DFT results

r2SCAN+rVV10 with HSE06 band edges run on Fm-3m BaTe(100) on I41/amd CaCrO4(101) finished: valence offset (film less substrate) = 3.35 eV, conduction offset (film less substrate) = 1.83 eV
r2SCAN+rVV10 run on Cu(111)/Ga₂O₃(011̄2) (corundum structure) interface (remark: this method failed a lab check: a work of adhesion's change between two substrates) finished: work of separation = 1.42 J/m², work of adhesion (at most twice the metal's surface energy) = 1.42 J/m², contact angle = 103 degrees
r2SCAN meta-GGA run on Cu with Ag in solid solution (450 K) finished: free energy of segregation to grain boundaries = -0.385 eV, segregation energy at the deepest site = -0.613 eV, volume added per dissolved atom = 6.21 Å³
r2SCAN+rVV10 run on cubic GaN(111)B on a hexagonal WSe₂(0001) substrate, fit 2 finished: shortest distance across = 3.33 Å
r2SCAN+rVV10 with HSE06 band edges run on hexagonal WS₂(0001)/cubic InAs(111)A interface finished: valence offset (film less substrate) = -0.982 eV, conduction offset (film less substrate) = 0.231 eV
r2SCAN+rVV10 run on orthorhombic Cu₂ZnSiS₄(010) on a cubic PbF₂(111) substrate finished: work of separation = 0.470 J/m², shortest distance across = 2.04 Å, interface dipole = 0.0818 eV
r2SCAN meta-GGA run on Li₂NiSn₂ (No. 141) finished: density = 5.73 g/cm³, energy above competing phases = -2 meV/atom, cohesive energy = 3.20 eV/atom, states at Fermi level = 0.38 per eV per atom
r2SCAN+rVV10 run on monoclinic ZnWO₄(010) on a rhombohedral AlF₃(011̄2) substrate finished: work of separation = 0.999 J/m², shortest distance across = 1.88 Å, interface dipole = -2.99 eV
HSE06 with spin–orbit coupling run on AlP₀.₈₇₅As₀.₁₂₅/GaP heterostructure, strained to In₀.₁₂₅Ga₀.₈₇₅P (001) finished: electron barrier from the first layer into the second = 0.458 eV, hole barrier from the first layer into the second = -0.555 eV, theoretical first layer's gap = 2.17 eV, theoretical second layer's gap = 2.07 eV
r2SCAN+rVV10 run on cubic KH(110) on an orthorhombic CsPbBr₃(010) substrate finished: work of separation = 0.703 J/m², shortest distance across = 1.98 Å, interface dipole = -2.66 eV
HSE06 with spin–orbit coupling run on GaSb₀.₁₈₇₅P₀.₈₁₂₅/Al₀.₈₇₅Ga₀.₁₂₅As₀.₅P₀.₂₅Sb₀.₂₅ heterostructure, strained to GaAs (001) finished: electron barrier from the first layer into the second = -0.142 eV, hole barrier from the first layer into the second = 0.117 eV, theoretical first layer's gap = 1.46 eV, theoretical second layer's gap = 1.44 eV
r2SCAN+rVV10 with HSE06 band edges run on cubic Mg₂Ge(111)/tetragonal CuAlS₂(110) interface finished: valence offset (film less substrate) = 1.90 eV, conduction offset (film less substrate) = -0.814 eV
r2SCAN meta-GGA run on Ba5Nb4O15 (P-3m1) finished: strain at the best match to GaN(0001) that keeps its symmetry = 5.1 %, smallest cell that fits GaN(0001) within 2% = 114 Å², strain at the best simple match to GaN(0001) that keeps its symmetry = 5.1 %, strain at the best simple match to GaN(0001) = 5.1 %
r2SCAN+rVV10 run on cubic Pt(111) on an orthorhombic Cu₂HgSiS₄(010) substrate (remark: this method failed a lab check: work of separation) finished: work of separation = 1.48 J/m²
r2SCAN+rVV10 run on cubic NdTe(100) on a tetragonal BaHBr(001) substrate (remark: this method failed a lab check: work of separation) finished: work of separation = 0.707 J/m²
r2SCAN+rVV10 run on P-3m1 Hf2N2S(0001) on R3m InSe(0001) finished: work of separation = 0.282 J/m², shortest distance across = 3.35 Å, interface dipole = 0.0369 eV
r2SCAN+rVV10 run on monoclinic V₂O₅(001) on an orthorhombic MoO₃(100) substrate finished: work of separation = 0.158 J/m², shortest distance across = 2.57 Å, interface dipole = -0.0423 eV
r2SCAN meta-GGA run on Rh3Cr on amorphous ZrO2 (remark: a learned potential made the glass) finished: work function of the parted electrode = 4.60 eV, unrelaxed work of separation = 2.00 J/m²
HSE06 with spin–orbit coupling run on InP₀.₅As₀.₅/In₀.₄₃₇₅Al₀.₄₃₇₅Ga₀.₁₂₅As₀.₈₇₅P₀.₁₂₅ heterostructure, strained to InP (001) finished: electron barrier from the first layer into the second = 0.427 eV, hole barrier from the first layer into the second = 0.125 eV, theoretical first layer's gap = 0.834 eV, theoretical second layer's gap = 1.39 eV
r2SCAN+rVV10 with HSE06 band edges run on hexagonal PrBr₃(101̄1)/hexagonal MoTe₂(0001) interface (remark: 4f levels left out) finished: valence offset (film less substrate) = -2.61 eV, conduction offset (film less substrate) = 0.496 eV
r2SCAN+rVV10 with HSE06 band edges run on P63/mmc V2GaC(0001) on C2/m As2Te3(100) (remark: this method failed a lab check: a barrier's change between two metals on one substrate) finished: electron barrier = 0.0359 eV, hole barrier = 0.629 eV
r2SCAN+rVV10 with HSE06 band edges run on R-3m RbNdSe2(10-14) on Pn-3m Cu2O(110) (remark: 4f levels left out) finished: valence offset (film less substrate) = -0.0384 eV, conduction offset (film less substrate) = 0.518 eV
r2SCAN+rVV10 run on tetragonal WSi₂(001) on a monoclinic In₂Si₂O₇(010) substrate (remark: this method failed a lab check: work of separation) finished: work of separation = 2.50 J/m²
r2SCAN+rVV10 run on SrSc4Pt5 (R-3m) finished: formation energy = -1.19 eV/atom